DFT results

* AcAgSb₂ in I4/mmm: PBEsol magnetic moment per atom 0.0 μB/atom